Calculated properties

Calculations on the oxygen vacancy near the interface between nitrided SiO2 and the polar faces of 4H-SiC (in a-SiO2 at a distance of 3.4 Å from interface 2, where the 4H-SiC (000-1) C face meets nitrided SiO2, at a position bonded to 2 Si) with HSE (remark: one site in one model; shallow levels aren't counted) yield a lowest-energy charge state throughout the 4H-SiC gap of 0.00 e.